Crystal	System	Theory	Remark	Magnetic moment of the Co solute [μB]
Co at the Σ5 (210)[001] symmetric tilt grain boundary of Ir (fcc)	substitutional at Ir site, 3.03 solute atoms/nm²	PBEsol	-	1.34
Co at the Σ5 (210)[001] symmetric tilt grain boundary in fcc Cu	substituting for Cu, 7.0 solute atoms per nm²	LDA	the solute's site lies off the boundary plane	1.34
Co at the (11-21)[1-100] symmetric tilt grain boundary in hcp Ru	substituting for Ru, 1.19 solute atoms per nm²	r²SCAN	the functionals differ on the solute's moment	1.78
RuAl (CsCl structure) Σ3 (111)[1-10] STGB containing Co substituted for Ru	6.49 solutes per nm² of boundary	r²SCAN	the functionals differ on the solute's moment	1.21